Calculated properties

the NaAgMgSnO4(201) surface (P2_1/c, monoclinic) was studied in r2SCAN+rVV10, where its specific surface energy equals 1.21 J/m^2.

the Ta3Co3GaSiAs(011) surface (P2_12_12_1, orthorhombic) (non-spin-polarized) was studied in r2SCAN, where its specific surface energy equals 2.36 J/m^2.

Within r2SCAN+rVV10, the (11-20) surface of Si5C5H2 (P3m1) is found to have a specific surface energy of 2.83 J/m^2.

Within r2SCAN, the (10-1) surface of Cs3HgInTeS3 (P21/c) is found to have a specific surface energy of 0.14 J/m^2.